{"compound": "ammonia gallane (Ga(NH3)H3)", "space_group": "Pmn21", "method": "r²SCAN", "density [g/cm³]": 1.65, "energy above competing phases [meV/atom]": 7, "cohesive energy [eV/atom]": 2.87}
{"compound": "ZrAgZn", "space_group": "P63/mmc", "method": "PBEsol", "density [g/cm³]": 8.57, "states at Fermi level [per eV per atom]": 0.47}